Computed values

At the r²SCAN ΔSCF on r²SCAN+rVV10 geometries level, a surface Ru atom (bonded to 6 Al and 4 Ru, and to Ru of the adsorbate; level with the adsorbate-free surface's top heavy atom) beside intact adsorbed RuCp2 on RuAl(110) (clean surface) (coverage 1.00 × 10¹⁴ cm⁻²) (remark: its lab check passed, but had no case like this; partly dissociated, with a bond stretched by over 18%; its calibration, in a metal, may not carry over; at best metastable, as a reacted form is lower) shows a Ru 3d5/2 binding energy (referenced to the Fermi level, calibrated to one measured line) of 278.83 eV.
According to PBEsol ΔSCF on r²SCAN+rVV10 geometries, a surface Ru atom (bonded to 9 Ru, and to C and Ru of the adsorbate; level with the adsorbate-free surface's top heavy atom) beside reacted Ru(EtCp)2 (rearranged) on uncovered (0001) face of ruthenium (coverage 0.99 × 10¹⁴ cm⁻²) (remark: its lab check passed, but had no case like this; other products may be lower) has a Ru 3d5/2 binding energy (referenced to the Fermi level, calibrated to one measured line) of 279.80 eV and a Ru 3d5/2 binding energy shift relative to the substrate peak of -0.20 eV.